Compound & Space group & System & Functional & Remark & Result \\
\hline
ordered Cd$_{0.25}$Zn$_{0.75}$S$_{0.25}$Te$_{0.75}$ & Amm2, orthorhombic & - & DFT (LDA) & - & mean atomic volume 27 Å^3/atom \\
(11$\bar{2}$0)-oriented ordered In$_{0.6}$Ga$_{0.4}$P$_{0.8}$Sb$_{0.2}$ surface & R3m, rhombohedral & thickness t = 4.1 Å & DFT (r2SCAN) & - & E$_{vac}$ − E$_{VBM}$ 5.6 eV \\
TiNiSi$_{4}$ & C2/m, monoclinic & neutral Va$_\text{Ti}$ center, 36-atom simulation cell, with respect to the elemental phases & DFT (r2SCAN) & - & energy of formation 3.0 eV \\
PtPdSi & P4/nmm & neutral Pd-on-Si antisite, 24-atom cell & optB88-vdW & - & average DOS within approximately ±0.4 eV of the Fermi level 0.369 states/eV per atom \\
Y$_{2}$HfP$_{3}$ & I4/mmm, tetragonal & - & hybrid DFT (HSE06) & - & average DOS within approximately ±0.2 eV of the Fermi level 0.206 states/eV per atom \\
(1 0 0)-oriented TaNb$_{6}$ surface & I4/mmm, tetragonal & thickness t = 4.9 Å & hybrid DFT (HSE06) & - & calculated electronic band gap 0.0 eV \\
Ta$_{6}$PtSn & Pm$\bar{3}$, cubic & neutral Va$_\text{Pt}$ center, 32-atom simulation cell, with respect to the elemental phases & hybrid DFT (HSE06) & doubtful: it includes the strain energy of another functional's geometry & energy of formation 5.8 eV \\
ZrPdSb & Pnma, orthorhombic & - & DFT-PBEsol & - & average DOS within approximately ±0.4 eV of the Fermi level 0.506 states/eV per atom \\